Relaxed structures from a DFT study of AlH(CH3)2 adsorbed on Al-terminated γ-TiAl(110) precovered with 4.4 N(CH3)2 per nm²

They can include metastable forms and reference structures, such as a clean host or a free molecule. Learned potentials proposed many of the starting structures, and made any amorphous part.

A slab (Al49C14H43N6Ti36), relaxed in rev-vdW-DF2 with the first 48 atoms held:
148
Lattice="12.1905 0 0 -4.0635 11.2331 0 0 0 30" pbc="T T F"
Al 0 1.404 6
Al 4.064 1.404 6
Al 8.127 1.404 6
Al 0 4.212 6
Al 4.064 4.212 6
Al 8.127 4.212 6
Al 0 7.021 6
Al 4.064 7.021 6
Al 8.127 7.021 6
Al 0 9.829 6
Al 4.064 9.829 6
Al 8.127 9.829 6
Ti 2.032 0 7.404
Ti 6.095 0 7.404
Ti 10.159 0 7.404
Ti 2.032 2.808 7.404
Ti 6.095 2.808 7.404
Ti 10.159 2.808 7.404
Ti -2.032 5.617 7.404
Ti 2.032 5.617 7.404
Ti 6.095 5.617 7.404
Ti -2.032 8.425 7.404
Ti 2.032 8.425 7.404
Ti 6.095 8.425 7.404
Al 0 1.404 8.808
Al 4.064 1.404 8.808
Al 8.127 1.404 8.808
Al 0 4.212 8.808
Al 4.064 4.212 8.808
Al 8.127 4.212 8.808
Al 0 7.021 8.808
Al 4.064 7.021 8.808
Al 8.127 7.021 8.808
Al 0 9.829 8.808
Al 4.064 9.829 8.808
Al 8.127 9.829 8.808
Ti 2.032 0 10.212
Ti 6.095 0 10.212
Ti 10.159 0 10.212
Ti 2.032 2.808 10.212
Ti 6.095 2.808 10.212
Ti 10.159 2.808 10.212
Ti -2.032 5.617 10.212
Ti 2.032 5.617 10.212
Ti 6.095 5.617 10.212
Ti -2.032 8.425 10.212
Ti 2.032 8.425 10.212
Ti 6.095 8.425 10.212
Al 0.029 1.407 11.6
Al 4.051 1.412 11.636
Al 8.114 1.43 11.641
Al -0.001 4.223 11.613
Al 4.05 4.235 11.641
Al 8.151 4.182 11.621
Al -0.025 7.048 11.626
Al 8.132 7.013 11.596
Al -0.013 9.819 11.642
Al 4.071 9.814 11.621
Al 8.122 9.852 11.579
Al 4.08 6.982 11.653
Ti 10.132 0.02 12.928
Ti 10.256 2.823 12.949
Ti 6.082 0.01 12.986
Ti 6.005 2.833 13.017
Ti 1.881 5.604 13.018
Ti 6.274 5.595 13.015
Ti -2.159 8.445 12.959
Ti 2.106 8.388 12.968
Ti 6.129 8.4 13.029
Ti 2.076 0.018 13.085
Ti 2.028 2.841 13.126
Ti -2.041 5.639 13.056
Al 8.081 9.887 14.23
Al -0.098 1.403 14.262
H 2.246 4.258 14.389
Al 4.088 7.018 14.422
Al -0.111 7.074 14.424
Al 0.053 9.836 14.398
Al 4.061 9.768 14.406
Al 4.216 1.406 14.54
Al 8.263 4.202 14.456
Al 4.196 4.257 14.463
Al 8.113 1.314 14.665
Al -0.288 4.249 14.719
Al 8.167 7.059 14.711
Al 2.101 0.456 15.718
N 4.065 5.638 15.913
N -0.028 8.468 15.899
N 8.17 2.864 15.957
N 4.222 10.988 15.996
H 6.339 10.946 16.116
H 6.106 3.26 16.189
H 1.958 5.526 16.244
H 6.163 5.762 16.211
H 2.065 8.326 16.207
H -2.112 8.736 16.202
H 10.21 2.357 16.301
H 2.16 10.968 16.486
N -0.062 4.281 16.556
N 8.139 7.19 16.573
H 4.901 1.644 16.677
H 1.058 2.535 16.706
H 7.628 9.225 16.692
C 5.467 10.708 16.737
C 3.847 1.337 16.76
C 6.979 3.03 16.815
C 2.898 5.549 16.807
C 5.236 5.803 16.792
H -1.126 6.06 16.827
C 1.138 8.386 16.793
C -1.188 8.669 16.783
C 9.326 2.683 16.864
H 8.773 5.234 16.94
H 5.503 9.639 17.004
C 3.134 10.841 16.977
H 3.337 2.168 17.275
C 0.522 3.243 17.35
H 5.191 6.784 17.3
C 7.743 8.34 17.334
H 0.033 0.389 17.354
H 3.881 0.472 17.448
H 6.778 2.123 17.401
H 9.578 3.613 17.393
H 2.969 4.63 17.415
C -0.578 5.31 17.413
H 1.059 7.504 17.444
H 1.166 9.271 17.447
H -1.041 9.591 17.37
H 3.182 9.842 17.442
C 1.113 0.204 17.451
H 7.132 3.852 17.529
C 8.422 6.119 17.485
H 2.893 6.403 17.504
H -1.292 7.848 17.51
H 9.081 1.931 17.629
H 5.24 5.021 17.572
H 9.585 0.054 17.674
H 7.299 0.34 17.797
H -2.836 10.423 17.848
H -0.236 2.672 17.93
H 6.779 8.183 17.869
H 0.228 5.814 17.991
H 1.246 3.638 18.094
H 7.533 5.835 18.091
H 8.49 8.582 18.119
H 1.499 0.898 18.214
H -1.275 4.904 18.177
H 9.206 6.4 18.22

A slab (Al49C14H43N6Ti36), relaxed in rev-vdW-DF2 with the first 48 atoms held:
148
Lattice="12.1905 0 0 -4.0635 11.2331 0 0 0 30" pbc="T T F"
Al 0 1.404 6
Al 4.064 1.404 6
Al 8.127 1.404 6
Al 0 4.212 6
Al 4.064 4.212 6
Al 8.127 4.212 6
Al 0 7.021 6
Al 4.064 7.021 6
Al 8.127 7.021 6
Al 0 9.829 6
Al 4.064 9.829 6
Al 8.127 9.829 6
Ti 2.032 0 7.404
Ti 6.095 0 7.404
Ti 10.159 0 7.404
Ti 2.032 2.808 7.404
Ti 6.095 2.808 7.404
Ti 10.159 2.808 7.404
Ti -2.032 5.617 7.404
Ti 2.032 5.617 7.404
Ti 6.095 5.617 7.404
Ti -2.032 8.425 7.404
Ti 2.032 8.425 7.404
Ti 6.095 8.425 7.404
Al 0 1.404 8.808
Al 4.064 1.404 8.808
Al 8.127 1.404 8.808
Al 0 4.212 8.808
Al 4.064 4.212 8.808
Al 8.127 4.212 8.808
Al 0 7.021 8.808
Al 4.064 7.021 8.808
Al 8.127 7.021 8.808
Al 0 9.829 8.808
Al 4.064 9.829 8.808
Al 8.127 9.829 8.808
Ti 2.032 0 10.212
Ti 6.095 0 10.212
Ti 10.159 0 10.212
Ti 2.032 2.808 10.212
Ti 6.095 2.808 10.212
Ti 10.159 2.808 10.212
Ti -2.032 5.617 10.212
Ti 2.032 5.617 10.212
Ti 6.095 5.617 10.212
Ti -2.032 8.425 10.212
Ti 2.032 8.425 10.212
Ti 6.095 8.425 10.212
Al 0.024 1.384 11.605
Al 4.046 1.408 11.644
Al 8.12 1.437 11.612
Al -0.005 4.227 11.589
Al 4.035 4.248 11.649
Al 8.162 4.192 11.614
Al 4.084 6.966 11.643
Al 8.137 7.03 11.593
Al -0.024 7.067 11.624
Al 4.073 9.811 11.621
Al 8.107 9.851 11.61
Al -0.002 9.818 11.659
Ti 10.281 2.824 12.921
Ti 6.138 0.018 13.022
Ti 10.07 -0.001 12.998
Ti 6.013 2.869 12.972
Ti 1.84 5.608 13.01
Ti 6.341 5.622 13.039
Ti -2.026 5.656 13.049
Ti -2.179 8.447 12.992
Ti 2.158 8.396 12.976
Ti 2.073 0 13.09
Ti 1.979 2.836 13.122
Ti 6.101 8.385 13.066
Al -0.12 1.376 14.275
Al 8.04 9.884 14.294
Al 8.092 1.433 14.36
H 1.77 4.242 14.382
Al 4.149 4.23 14.394
Al 4.089 6.989 14.393
Al -0.095 7.077 14.417
Al 0.103 9.869 14.41
Al 4.2 1.427 14.501
Al 8.292 4.175 14.459
Al 3.963 9.86 14.65
Al -0.204 4.248 14.672
Al 8.196 7.044 14.807
Al 2.103 0.497 15.728
N 4.072 5.593 15.849
N 8.228 2.721 15.89
N 0.017 8.471 15.862
H 6.162 3.059 16.139
H 6.177 5.516 16.089
H -2.067 8.744 16.128
H 10.33 2.65 16.213
H 1.969 5.594 16.239
H 2.115 8.332 16.225
N -0.055 4.326 16.515
H 5.828 8.748 16.467
N 4.122 9.957 16.498
H 4.923 1.526 16.614
C 5.275 5.611 16.704
H -1.436 5.89 16.715
N 8.199 7.077 16.678
C -1.159 8.645 16.73
C 3.854 1.302 16.75
C 9.4 2.434 16.752
H 1.32 2.771 16.753
C 7.032 2.793 16.754
C 2.924 5.568 16.775
C 1.17 8.386 16.778
H 7.953 9.158 16.925
H 2.414 11.091 16.945
H 8.522 5.018 16.969
H 9.412 1.376 17.066
C 5.222 9.328 17.177
H 0 0.353 17.324
H 6.846 1.839 17.26
H 3.435 2.159 17.302
C 0.612 3.366 17.346
C -0.803 5.238 17.334
H 5.334 6.557 17.267
C 1.09 0.248 17.444
H 3.867 0.429 17.43
H 2.966 4.648 17.382
H 5.229 4.781 17.429
H 1.07 7.505 17.43
H -1.277 7.792 17.413
H 1.181 9.275 17.425
H -1.024 9.545 17.354
C 3.289 10.649 17.444
H 7.164 3.559 17.534
C 8.286 5.925 17.541
H 2.985 6.424 17.468
C 8.067 8.24 17.519
H 9.366 3.061 17.66
H 5.886 10.07 17.671
H -0.101 2.669 17.837
H -2.79 10.492 17.879
H 7.905 0.218 17.976
H -1.46 4.7 18.047
H -0.135 5.873 17.961
H 4.868 8.641 17.98
H 7.345 5.756 18.107
H 1.42 0.991 18.186
H 1.182 3.852 18.167
H 7.194 8.16 18.197
H 8.949 8.368 18.182
H 2.927 9.966 18.241
H 9.077 6.052 18.306

A slab (Al49C14H43N6Ti36), relaxed in rev-vdW-DF2 with the first 48 atoms held:
148
Lattice="12.1905 0 0 -4.0635 11.2331 0 0 0 30" pbc="T T F"
Al 0 1.404 6
Al 4.064 1.404 6
Al 8.127 1.404 6
Al 0 4.212 6
Al 4.064 4.212 6
Al 8.127 4.212 6
Al 0 7.021 6
Al 4.064 7.021 6
Al 8.127 7.021 6
Al 0 9.829 6
Al 4.064 9.829 6
Al 8.127 9.829 6
Ti 2.032 0 7.404
Ti 6.095 0 7.404
Ti 10.159 0 7.404
Ti 2.032 2.808 7.404
Ti 6.095 2.808 7.404
Ti 10.159 2.808 7.404
Ti -2.032 5.617 7.404
Ti 2.032 5.617 7.404
Ti 6.095 5.617 7.404
Ti -2.032 8.425 7.404
Ti 2.032 8.425 7.404
Ti 6.095 8.425 7.404
Al 0 1.404 8.808
Al 4.064 1.404 8.808
Al 8.127 1.404 8.808
Al 0 4.212 8.808
Al 4.064 4.212 8.808
Al 8.127 4.212 8.808
Al 0 7.021 8.808
Al 4.064 7.021 8.808
Al 8.127 7.021 8.808
Al 0 9.829 8.808
Al 4.064 9.829 8.808
Al 8.127 9.829 8.808
Ti 2.032 0 10.212
Ti 6.095 0 10.212
Ti 10.159 0 10.212
Ti 2.032 2.808 10.212
Ti 6.095 2.808 10.212
Ti 10.159 2.808 10.212
Ti -2.032 5.617 10.212
Ti 2.032 5.617 10.212
Ti 6.095 5.617 10.212
Ti -2.032 8.425 10.212
Ti 2.032 8.425 10.212
Ti 6.095 8.425 10.212
Al 0.007 1.422 11.603
Al 4.022 1.357 11.642
Al 8.161 1.452 11.649
Al 0.038 4.247 11.63
Al 4.052 4.177 11.601
Al 4.067 7.028 11.57
Al 8.109 6.994 11.633
Al 8.105 9.81 11.599
Al 4.076 9.865 11.603
Al 8.108 4.18 11.659
Al 0.015 7.015 11.651
Al 0.002 9.847 11.657
Ti 6.055 8.426 12.897
Ti 6.217 0.06 12.993
Ti 5.914 2.769 13.028
Ti 10.346 2.848 13.028
Ti 2.168 5.6 12.96
Ti 6.043 5.567 13.028
Ti 10.079 5.583 13.002
Ti -2.026 8.426 12.973
Ti 2.066 8.45 13.03
Ti -2.221 11.218 13.017
Ti 10.21 0.043 13.052
Ti 2.03 2.783 13.106
Al 4.094 7.06 14.256
Al 4.12 9.854 14.322
Al 8.053 4.223 14.446
Al 8.061 6.985 14.433
Al -0.005 7.059 14.399
Al -0.019 9.789 14.404
Al 3.974 1.325 14.479
Al 8.235 1.419 14.459
Al 0.125 4.295 14.469
Al 8.062 9.748 14.461
Al 0.016 1.411 14.737
Al 4.044 4.209 14.718
N 8.117 2.824 15.894
N 0.125 5.752 15.928
N 7.934 8.341 15.941
N 0.033 11.116 15.91
H 6.024 2.584 16.135
H 2.233 5.905 16.106
H 5.818 8.357 16.146
H 2.151 11.213 16.098
H 10.205 3.017 16.25
H -1.956 5.657 16.307
H -2.171 8.286 16.312
H -2.058 11.034 16.314
N -0.084 1.361 16.589
N 4.107 4.333 16.575
H 4.702 6.35 16.647
C 6.915 2.77 16.746
C 1.336 5.953 16.73
H 6.766 10.931 16.665
C 1.268 11.007 16.718
C 9.266 2.957 16.811
C 6.715 8.229 16.767
C -1.101 10.964 16.85
H 3.4 2.391 16.927
H 1.061 3.091 16.9
C -1.014 5.735 16.866
C 9.076 8.261 16.873
H 1.362 9.991 17.136
H 1.304 6.976 17.184
H 6.676 7.237 17.25
C 11.425 0.336 17.336
H 6.78 3.727 17.28
C 4.533 5.489 17.315
H 9.145 3.86 17.436
H -1.03 9.995 17.371
H 7.023 1.968 17.497
H 9.309 2.086 17.486
C 0.509 2.33 17.473
C 3.781 3.261 17.48
H 1.414 5.205 17.537
H -1.021 6.658 17.469
H 9.023 7.325 17.455
H 2.994 0.518 17.622
H 5.298 0.487 17.56
H -0.927 4.881 17.558
H 3.443 8.675 17.629
H 6.706 8.99 17.565
H -3.134 9.099 17.589
H 5.485 5.319 17.869
H 8.068 10.929 17.911
H 10.728 0.762 18.089
H -0.257 2.842 18.1
H 4.657 2.934 18.084
H 3.784 5.791 18.077
H 1.224 1.865 18.185
H 3 3.56 18.212
C 3.349 8.682 18.73
H 3.356 9.743 19.034
H 4.254 8.206 19.139
H 0.292 8.535 19.08
Al 1.694 7.786 19.312
H 0.825 5.502 20.154
H 2.602 5.542 20.277
C 1.688 6.144 20.39
H 1.602 6.4 21.46

A slab (Al49C14H43N6Ti36), relaxed in rev-vdW-DF2 with the first 48 atoms held:
148
Lattice="12.1905 0 0 -4.0635 11.2331 0 0 0 30" pbc="T T F"
Al 0 1.404 6
Al 4.064 1.404 6
Al 8.127 1.404 6
Al 0 4.212 6
Al 4.064 4.212 6
Al 8.127 4.212 6
Al 0 7.021 6
Al 4.064 7.021 6
Al 8.127 7.021 6
Al 0 9.829 6
Al 4.064 9.829 6
Al 8.127 9.829 6
Ti 2.032 0 7.404
Ti 6.095 0 7.404
Ti 10.159 0 7.404
Ti 2.032 2.808 7.404
Ti 6.095 2.808 7.404
Ti 10.159 2.808 7.404
Ti -2.032 5.617 7.404
Ti 2.032 5.617 7.404
Ti 6.095 5.617 7.404
Ti -2.032 8.425 7.404
Ti 2.032 8.425 7.404
Ti 6.095 8.425 7.404
Al 0 1.404 8.808
Al 4.064 1.404 8.808
Al 8.127 1.404 8.808
Al 0 4.212 8.808
Al 4.064 4.212 8.808
Al 8.127 4.212 8.808
Al 0 7.021 8.808
Al 4.064 7.021 8.808
Al 8.127 7.021 8.808
Al 0 9.829 8.808
Al 4.064 9.829 8.808
Al 8.127 9.829 8.808
Ti 2.032 0 10.212
Ti 6.095 0 10.212
Ti 10.159 0 10.212
Ti 2.032 2.808 10.212
Ti 6.095 2.808 10.212
Ti 10.159 2.808 10.212
Ti -2.032 5.617 10.212
Ti 2.032 5.617 10.212
Ti 6.095 5.617 10.212
Ti -2.032 8.425 10.212
Ti 2.032 8.425 10.212
Ti 6.095 8.425 10.212
Al 0.02 1.392 11.593
Al 4.06 1.432 11.588
Al -0.01 4.205 11.591
Al 8.12 4.181 11.63
Al 4.073 4.253 11.608
Al -0.031 7.026 11.591
Al 8.141 6.992 11.592
Al -0.04 9.841 11.594
Al 8.176 9.82 11.606
Al 8.108 1.347 11.662
Al 4.082 7.07 11.678
Al 4.06 9.823 11.732
Ti 2.003 2.831 12.893
Ti 10.181 2.723 12.973
Ti -2.015 5.567 12.955
Ti 1.944 5.686 12.968
Ti -1.995 8.426 13.04
Ti 6.269 8.45 13.025
Ti 1.818 8.47 13.05
Ti -2.03 11.229 13.031
Ti 1.863 11.216 13.037
Ti 6.278 11.184 13.044
Ti 6.086 2.837 13.108
Ti 6.134 5.613 13.228
Al 3.85 4.225 14.238
Al 8.276 6.978 14.244
Al 3.983 1.477 14.266
Al 0.063 1.38 14.435
Al 8.168 1.399 14.366
Al 8.34 4.121 14.396
Al 3.944 6.976 14.362
Al -0.033 7.029 14.497
Al 4.057 9.814 14.614
Al -0.033 4.238 14.679
Al 8.424 9.756 14.811
Al -0.269 9.927 14.823
H 6.282 6.072 15.016
Al 6.104 4.38 15.721
N 8.09 0.142 15.905
N 4.12 8.224 15.881
N 0.261 2.687 15.957
H 6.231 8.29 16.021
H 5.984 0.055 16.09
N -0.182 5.755 16.062
H 2.306 3.247 16.244
H 9.912 5.944 16.161
H 10.17 0.084 16.318
H 2.048 8.279 16.32
H 10.397 2.716 16.431
H 1.888 5.593 16.468
H 1.965 1.547 16.563
H 8.91 4.018 16.601
C 6.855 0.344 16.686
C 1.561 2.56 16.666
H 8.24 7.38 16.691
C 5.365 8.064 16.654
N 8.394 9.49 16.663
N -0.175 10.182 16.676
H 4.035 1.061 16.751
C 7.85 4.197 16.833
C -1.424 5.897 16.845
C 3.007 8.19 16.847
C 9.218 0.214 16.851
H 6.745 1.4 16.994
C -0.832 2.615 16.95
C 0.939 5.677 17.017
H -0.112 8.135 17.047
H 0.499 0.286 17.098
H 3.843 4.71 17.147
H 5.454 7.038 17.052
C 4.862 4.322 17.302
C 3.911 0.187 17.416
H 9.212 1.183 17.376
H -1.408 6.819 17.441
H 3.032 7.252 17.424
C 8.334 8.242 17.378
H 11.363 1.661 17.492
H 7.556 3.347 17.475
H -1.569 5.063 17.546
H 7.835 5.111 17.455
H 5.376 8.754 17.512
H 3.097 9.019 17.567
C -0.145 9.08 17.6
C -3.718 10.567 17.616
H 5.063 10.664 17.621
H 2.809 10.966 17.604
H 1.447 2.782 17.74
H 4.762 3.281 17.658
H -0.733 3.411 17.702
H 0.831 4.806 17.681
H 0.974 6.568 17.663
H 2.987 0.346 18.008
H 9.241 8.073 17.992
H 4.75 0.21 18.144
H 5.311 4.904 18.128
H 7.473 8.2 18.081
H 7.553 10.652 18.241
H -1.034 9.056 18.267
H 0.744 9.117 18.27
H -2.874 10.434 18.324

A slab (Al49C14H43N6Ti36), relaxed in rev-vdW-DF2 with the first 48 atoms held:
148
Lattice="12.1905 0 0 -4.0635 11.2331 0 0 0 30" pbc="T T F"
Al 0 1.404 6
Al 4.064 1.404 6
Al 8.127 1.404 6
Al 0 4.212 6
Al 4.064 4.212 6
Al 8.127 4.212 6
Al 0 7.021 6
Al 4.064 7.021 6
Al 8.127 7.021 6
Al 0 9.829 6
Al 4.064 9.829 6
Al 8.127 9.829 6
Ti 2.032 0 7.404
Ti 6.095 0 7.404
Ti 10.159 0 7.404
Ti 2.032 2.808 7.404
Ti 6.095 2.808 7.404
Ti 10.159 2.808 7.404
Ti -2.032 5.617 7.404
Ti 2.032 5.617 7.404
Ti 6.095 5.617 7.404
Ti -2.032 8.425 7.404
Ti 2.032 8.425 7.404
Ti 6.095 8.425 7.404
Al 0 1.404 8.808
Al 4.064 1.404 8.808
Al 8.127 1.404 8.808
Al 0 4.212 8.808
Al 4.064 4.212 8.808
Al 8.127 4.212 8.808
Al 0 7.021 8.808
Al 4.064 7.021 8.808
Al 8.127 7.021 8.808
Al 0 9.829 8.808
Al 4.064 9.829 8.808
Al 8.127 9.829 8.808
Ti 2.032 0 10.212
Ti 6.095 0 10.212
Ti 10.159 0 10.212
Ti 2.032 2.808 10.212
Ti 6.095 2.808 10.212
Ti 10.159 2.808 10.212
Ti -2.032 5.617 10.212
Ti 2.032 5.617 10.212
Ti 6.095 5.617 10.212
Ti -2.032 8.425 10.212
Ti 2.032 8.425 10.212
Ti 6.095 8.425 10.212
Al -0.004 1.421 11.58
Al 4.049 1.372 11.621
Al 8.143 1.434 11.642
Al 0.034 4.219 11.61
Al 4.041 4.213 11.623
Al -0.002 7.031 11.612
Al 4.062 7.049 11.627
Al 8.134 6.965 11.636
Al -0.023 9.848 11.628
Al 4.093 9.819 11.636
Al 8.121 9.803 11.599
Al 8.106 4.217 11.683
Ti 6.19 0.008 12.956
Ti 10.192 0.003 13.022
Ti 2.057 2.779 13.023
Ti 5.968 2.811 13.043
Ti 10.225 2.845 12.978
Ti -1.94 5.604 12.988
Ti 2.055 5.651 13.041
Ti 1.952 8.44 12.955
Ti 6.231 8.39 12.999
Ti -2.166 11.208 12.956
Ti 5.948 5.608 13.052
Ti -2.066 8.403 13.069
Al 0.006 1.448 14.271
Al 4.06 1.328 14.399
Al 8.126 1.352 14.409
Al 0.075 4.214 14.356
Al 0.014 7.029 14.355
Al 8.161 7.014 14.442
Al 4.058 7.083 14.438
Al -0.031 9.797 14.391
Al 4.111 9.847 14.413
Al 8.079 4.14 14.682
Al 4.089 4.2 14.715
Al 8.014 9.876 14.732
N 4.023 8.487 15.91
N -0.074 11.158 15.864
N 8.231 2.581 15.984
N 8.165 5.705 15.955
H 1.886 0.023 16.07
H 10.357 2.635 16.142
H -1.935 5.357 16.198
H 6.083 5.934 16.227
H 6.113 8.436 16.235
H 1.918 8.596 16.168
H 1.994 11.151 16.298
H 3.111 2.123 16.495
H 6.157 2.564 16.48
N 3.721 4.125 16.552
N 8.028 10.046 16.591
H 11.741 0.891 16.714
C 9.483 2.34 16.736
C -1.301 10.992 16.664
C 9.377 5.619 16.804
C 6.982 5.79 16.841
C 2.833 8.557 16.773
C 5.192 8.603 16.801
C 1.034 11.158 16.828
H 8.589 8.064 16.897
H 9.564 1.268 16.983
C 7.134 2.39 16.954
H 4.061 6.148 16.979
H -1.401 9.943 16.989
C 3.068 2.994 17.158
H 5.242 9.614 17.247
H 1.985 3.188 17.338
H 9.589 6.571 17.316
C 11.85 0.005 17.361
H 7.173 1.369 17.367
H 6.852 4.874 17.432
C 3.568 5.258 17.392
H 2.774 7.683 17.439
H 2.893 9.451 17.414
H 5.034 0.816 17.473
H 2.467 5.545 17.506
H 7.084 6.632 17.542
H -0.118 7.525 17.453
C 8.352 8.962 17.479
H 0.962 10.272 17.479
H 2.802 0.39 17.568
H 9.241 4.85 17.578
H 5.123 7.873 17.628
H 9.493 2.904 17.683
H -0.169 4.255 17.688
H 7.248 3.078 17.809
H 6.865 11.162 17.98
H 0.492 0.215 18.067
H 3.521 2.724 18.137
H -2.96 9.185 18.121
H 7.518 8.72 18.176
H 3.938 5.091 18.425
C 0.063 7.21 18.495
Al 0.555 5.306 18.666
H 0.812 7.886 18.936
H -0.881 7.383 19.044
H 1.896 3.647 20.147
C 1.457 4.647 20.284
H 2.258 5.324 20.621
H 0.738 4.571 21.118

A slab (Al48C12H36N6Ti36), relaxed in rev-vdW-DF2 with the first 48 atoms held:
138
Lattice="12.1905 0 0 -4.0635 11.2331 0 0 0 30" pbc="T T F"
Al 0 1.404 6
Al 4.064 1.404 6
Al 8.127 1.404 6
Al 0 4.212 6
Al 4.064 4.212 6
Al 8.127 4.212 6
Al 0 7.021 6
Al 4.064 7.021 6
Al 8.127 7.021 6
Al 0 9.829 6
Al 4.064 9.829 6
Al 8.127 9.829 6
Ti 2.032 0 7.404
Ti 6.095 0 7.404
Ti 10.159 0 7.404
Ti 2.032 2.808 7.404
Ti 6.095 2.808 7.404
Ti 10.159 2.808 7.404
Ti -2.032 5.617 7.404
Ti 2.032 5.617 7.404
Ti 6.095 5.617 7.404
Ti -2.032 8.425 7.404
Ti 2.032 8.425 7.404
Ti 6.095 8.425 7.404
Al 0 1.404 8.808
Al 4.064 1.404 8.808
Al 8.127 1.404 8.808
Al 0 4.212 8.808
Al 4.064 4.212 8.808
Al 8.127 4.212 8.808
Al 0 7.021 8.808
Al 4.064 7.021 8.808
Al 8.127 7.021 8.808
Al 0 9.829 8.808
Al 4.064 9.829 8.808
Al 8.127 9.829 8.808
Ti 2.032 0 10.212
Ti 6.095 0 10.212
Ti 10.159 0 10.212
Ti 2.032 2.808 10.212
Ti 6.095 2.808 10.212
Ti 10.159 2.808 10.212
Ti -2.032 5.617 10.212
Ti 2.032 5.617 10.212
Ti 6.095 5.617 10.212
Ti -2.032 8.425 10.212
Ti 2.032 8.425 10.212
Ti 6.095 8.425 10.212
Al 0.024 1.419 11.619
Al 4.051 1.411 11.585
Al 0 4.214 11.639
Al 4.081 4.246 11.611
Al 8.109 4.181 11.611
Al -0.023 7.008 11.619
Al 8.139 7.016 11.585
Al -0.045 9.822 11.606
Al 8.172 9.838 11.606
Al 8.117 1.338 11.651
Al 4.074 7.088 11.651
Al 4.064 9.83 11.716
Ti 2.076 2.844 12.93
Ti 10.113 5.584 12.93
Ti 2.022 0.002 13.049
Ti 6.082 2.761 13.017
Ti 10.129 2.75 12.979
Ti 2.063 5.679 12.978
Ti 6.109 5.668 13.019
Ti -2.023 8.427 13.048
Ti 6.26 8.476 13.033
Ti 1.867 11.186 13.033
Ti 1.858 8.463 13.051
Ti 6.27 11.199 13.052
Al 4.013 1.453 14.279
Al 4.068 4.242 14.311
Al 8.122 4.187 14.312
Al 8.178 6.976 14.28
Al 0.048 1.388 14.441
Al 8.156 1.436 14.39
Al -0.046 7.043 14.438
Al 4.033 6.995 14.393
Al -0.001 4.215 14.6
Al 4.064 9.836 14.647
Al 8.412 9.757 14.836
Al -0.287 9.907 14.837
N 8.08 0.182 15.918
N 0.23 2.704 15.944
N -0.224 5.73 15.942
N 4.106 8.258 15.916
H 5.976 0.13 16.114
H 6.21 8.305 16.111
H 10.163 0.118 16.311
H 2.266 3.297 16.291
H 9.938 5.118 16.315
H 2.021 8.327 16.304
H 10.351 2.795 16.381
H 1.847 5.63 16.378
H 1.953 1.579 16.54
H -1.961 6.847 16.518
C 6.852 0.404 16.709
C 1.525 2.579 16.672
C -1.518 5.854 16.673
C 5.332 8.041 16.709
N 8.35 9.527 16.692
N -0.226 10.136 16.693
H 4.044 1.011 16.787
H 8.14 7.419 16.783
C 9.216 0.23 16.856
C -0.883 2.732 16.921
C 0.891 5.702 16.917
C 2.968 8.219 16.851
H 6.765 1.464 17.014
H 5.416 6.984 17.026
H 0.379 0.344 17.071
H -0.39 8.085 17.07
C 3.895 0.134 17.444
H 9.213 1.184 17.408
H 2.969 7.269 17.41
C 8.292 8.294 17.44
H 11.302 1.829 17.547
H 0.9 6.608 17.538
H -0.799 3.598 17.594
H 0.802 4.841 17.596
H 5.321 8.666 17.617
C -0.282 9.03 17.615
H 3.048 9.034 17.589
C -3.787 10.632 17.615
H 5.071 10.654 17.6
H 2.804 11.022 17.624
H 1.381 2.756 17.75
H -1.367 5.708 17.755
H 2.97 0.312 18.028
H 9.217 8.113 18.023
H 4.729 0.128 18.178
H 7.459 8.3 18.175
H 0.631 8.964 18.25
H -1.14 9.11 18.314
H -2.927 10.554 18.313
H 7.492 10.693 18.252
